DFT results

1. aluminum (Al), uniaxially strained by -1.2% along [111]: LAK resistivity times mean free path, ρλ (in the basal plane) 5.400 10⁻¹⁶ Ω m², resistivity times mean free path, ρλ (along c) 5.759 10⁻¹⁶ Ω m², energy relative to the unstrained cell 0.983 meV/atom, uniaxial stress, positive in tension -1.444 GPa